First-principles data

WC gives Pb3Zn5Si4 in P-43m a volume of 21 Å³/atom.
PET-OMat-S (machine-learned potential) gives Ir substituting for Si (site 1 of 3) in HP2-SiS2 in P21/c (1 in 12) a substitution energy of 2.9 eV.
r2SCAN predicts that a neutral H interstitial in Nb2Pt9Au in P4/mmm (24-atom cell) has a density of states within about 0.4 eV of the Fermi level of 0.396 states/eV per atom.
Experiment gives Ag (Fm-3m) a work function of 4.3 eV (bulk). PBEsol predicts that the (311) surface plane of face-centered cubic Ag (4.9-Å-thick slab) has a work function of 4.3 eV.
HSEsol gives Te substituting for S (next to 1 Mo and 2 Nb) in a sheet of NbMoS2Se2 (1 in 12) a density of states within about 0.4 eV of the Fermi level of 0.267 states/eV per atom.
optB88-vdW gives the (100) surface plane of RuPdSrGe2 in I-4m2 (6.3-Å-thick slab) a work function of 3.9 eV.
r2SCAN gives a neutral Au-on-Ge antisite defect (Au_Ge) (4-fold site) in Au5Ba2Ge3 in P-4m2 (simulation box of 30 atoms) a mean outward shift of the defect site's first shell of neighbours of -0.013 Å and a largest shift of a host atom of 0.133 Å.
r2SCAN+D3(BJ)-ATM gives Ba2PtGa in R3m (remark: doubtful) a mean Fermi velocity of 2.419 10⁵ m/s.
r2SCAN predicts that InTi2ZrB in P2/m has a lattice constant a of 4.367 Å, a lattice constant b of 4.367 Å and a lattice constant c of 4.598 Å.
r2SCAN predicts that the (100) surface plane of Ruddlesden-Popper SnBa2O4 (4.2-Å-thick slab) has an ionization energy of 4.3 eV.
PBEsol+SOC predicts that the (110) surface of Co5InAl4 in P4/mmm (4.0 Å film) has a net magnetic moment of 0.4 μB/atom.
HSE12s predicts that D019 InTi3 in P6_3/mmc has a density of states within about 0.4 eV of the Fermi level of 0.766 states/eV per atom.
LDA predicts that CoTeS2 in R-3m has a density of states within about 0.4 eV of the Fermi level of 0.532 states/eV per atom.
mBEEF predicts that a neutral H interstitial defect (H_i) in AlNiTi2 in P4/mmm (simulation box of 32 atoms) has a density of states within about 0.4 eV of the Fermi level of 0.976 states/eV per atom.
PBEsol predicts that the (11-20) surface plane of Li2Ba2SbBi in P-6m2 (9.8-Å-thick slab) has a surface energy of 0.7 J/m2.
HSE06 predicts that RuCrMo2N4 in P3m1 has a density of states within about 0.4 eV of the Fermi level of 0.439 states/eV per atom.
Measurements on Nb2O5 (phase not stated) find a band gap of 3.4 eV (n-type). r2SCANh gives Se substituting for Nb in B-Nb2O5 in C2/c (1 in 8) a calculated widest gap near the Fermi level of 1.987 eV, a calculated gap between filled and empty levels of 1.231 eV, a net spin moment of the cell of 1 μB and a largest spin moment on one atom of 0.152 μB.
PET-OMat-S (machine-learned potential) predicts that PtNi3Sc4Se14 in R-3m has a formation energy of -0.8 eV/atom.
r2SCAN+rVV10 predicts that Ni4Ru5CoRh2 in Cm (remark: doubtful: it includes the strain energy of another functional's geometry) has a formation energy of 0.1 eV/atom.
TASK predicts that the (010) surface plane of HfZn2O4 in Pbam (14.4-Å-thick slab) has an ionization energy of 5.9 eV.
HISS+SOC gives the (11-20) surface plane of ordered Hf0.5Zr0.5B2 in P6/mmm (4.7-Å-thick slab) (remark: doubtful: it includes the strain energy of another functional's geometry) a surface energy of 3.9 J/m2.
r2SCAN predicts that a neutral As-on-P antisite defect (As_P) (site 2 of 2) in In3PAsSb in Pmm2 (24-atom supercell, elemental reference states) has a formation energy of -0.1 eV.
r2SCAN+D3(BJ)-ATM+SOC gives SnZr2Mg in I4/mmm a volume of 21 Å³/atom.
r2SCAN-L gives NiSn2 in Fm-3m (remark: doubtful) a density of states within about 0.4 eV of the Fermi level of 0.361 states/eV per atom.
PBEsol predicts that a Zn atom occupying a Tl lattice site (Zn_Tl) in TlKSe3 in Cmc2_1 (1 in every 8 substituted) (remark: doubtful) has a substitution energy of 0.7 eV.
PBEsol predicts that chalcopyrite GaLiTe2 in I-42d has a volume of 29 Å³/atom.
PBEsol predicts that a neutral vacant Al site (Va_Al) in Al2Cu3Ti in P6_3/mmc (48-atom supercell, elemental reference states) has a formation energy of 1.6 eV.
HSE06 predicts that NiCu4Co3 in Pm (remark: doubtful: it includes the strain energy of another functional's geometry) has an energy of mixing from Co3Ni5 and Co3Cu5 in the P2/m structure of 5.355 meV/atom.
LDA gives a Sb atom occupying a Se lattice site (Sb_Se) (site 4 of 4) in Pt2SnTiSe8 in P-1 (1 in every 16 substituted) a density of states within about 0.4 eV of the Fermi level of 0.318 states/eV per atom.
HSE06 gives Zr substituting for Y (6-fold site) in Y8S7 in I4/mmm (1 in 16) a calculated gap between filled and empty levels of 0.000 eV.
SevenNet-0 (machine-learned potential) gives RhLa2CaS4O2 in P-1 a bulk modulus of 63 GPa.
r2SCAN predicts that a Mo atom occupying a vanadium lattice site (Mo_V) in PtV2Si2 in P4/mbm (1 in every 12 substituted) (remark: doubtful: it includes the strain energy of another functional's geometry) has a substitution energy of 0.6 eV.